With B3LYP-D4/C-PCM, we obtain for the aqueous cleavage of the Si-Si bond of Si(OH)3-SiH2PH2 (a cluster model of phosphorus-doped silicon) by HF (3 added explicit waters, c(etchant) = 1 mol/L, along the associative path) (remark: this method missed its lab check) a Gibbs energy rise at 25 °C (between the two points that set ωB97M-V's barrier) of 87.9 kJ/mol.

Calculations on the aqueous cleavage of the Ge-Ge bond of Ge(OH)-Ge at a corner of a ten-atom cage cut from germanium and capped with H, as on a (111) face (a cluster model of germanium) by F⁻ (explicit solvation by 3 extra waters, 1 molar etchant, direct channel, not via an adduct) with B3LYP-D4/C-PCM (remark: this method missed its lab check; ωB97M-V's barriers for Ge and SiGe are far above those from measured etch rates) yield a Gibbs energy rise at 25 °C (between the two points that set ωB97M-V's barrier) of 145.2 kJ/mol.

Calculations on the aqueous cleavage of the Si-C bond of Si(OH)2-CH2 in the ring Si(OH)2CH2(SiH2CH2)2 (a cluster model of SiC or SiCO) by HF (3 further explicit waters, etchant at 1 mol/L, associative path) with B3LYP-D4/C-PCM (remark: this method missed its lab check; a lower path may exist) yield a Gibbs energy rise at 25 °C (between the two points that set ωB97M-V's barrier) of 181.8 kJ/mol.

With B3LYP-D4/C-PCM, we obtain for the aqueous cleavage of the Zr-O bond of Zr(OH)F2-OZr(OH)3 (a cluster model of ZrO2) by water (3 further explicit waters, in pure water, hydrolysis) (remark: this method missed its lab check; the metal has fewer neighbors than in many solids, so may react far more easily than its film; the metal may hold too few waters; ωB97M-V's barriers on metals are below measured ones; forms with a further bridge, which can be much lower, were left out) a Gibbs energy rise at 25 °C (between the two points that set ωB97M-V's barrier) of 51.7 kJ/mol.

With B3LYP-D4/C-PCM, we obtain for the aqueous cleavage of the Ge-O bond of Ge(GeH3)(OH)2-OGeH3 (a cluster model of germanium's native oxide) by H3PO4 (3 further explicit waters, etchant at 1 mol/L, associative path) (remark: this method missed its lab check) a Gibbs energy rise at 25 °C (between the two points that set ωB97M-V's barrier) of 33.8 kJ/mol.

Calculations on the aqueous oxidation of the Ge-H bond of GeH2(SiH3)-H (a cluster model of SiGe) by H2O2 with F⁻ (3 further explicit waters, etchant at 1 mol/L, its parts already together, one-step oxidation) with B3LYP-D4/C-PCM (remark: this method missed its lab check; B3LYP-D4 and ωB97M-V disagree, so the saddle may be misplaced; ωB97M-V's barriers for Ge and SiGe are far above those from measured etch rates) yield a Gibbs energy rise at 25 °C (between the two points that set ωB97M-V's barrier) of 121.5 kJ/mol.

With B3LYP-D4/C-PCM, we obtain for the aqueous oxidation of the Si-Si bond of SiF3-SiH2CH3 (a cluster model of carbon-doped silicon) by HO2⁻ (3 further explicit waters, etchant at 1 mol/L, multistep oxidation) (remark: this method missed its lab check; another path, with a much lower barrier, may be taken instead) a Gibbs energy rise at 25 °C (between the two points that set ωB97M-V's barrier) of 23.0 kJ/mol.

Calculations on the aqueous cleavage of the Si-O bond of SiF-O at a corner of the prism Si6O9, on the edge between its two triangles, whose other corners bear H (a cluster model of SiO2) by OH⁻ (3 added explicit waters, c(etchant) = 1 mol/L, along the associative path) with B3LYP-D4/C-PCM (remark: this method missed its lab check) yield a Gibbs energy rise at 25 °C (between the two points that set ωB97M-V's barrier) of 36.5 kJ/mol.